Computed values

We ran DFT (r2SCAN) on Ta$_3$Nb$_4$W [P4/mmm] and found that its Nb–W nearest-neighbor distance is 2.83 angstrom and its Ta–Nb nearest-neighbor distance is 2.83 angstrom.
We ran r2SCAN+rVV10 on YbAgBi [P6$_3$mc] and found that its Ag–Bi nearest-neighbor distance is 2.88 angstrom and its Yb–Ag nearest-neighbor distance is 3.11 angstrom.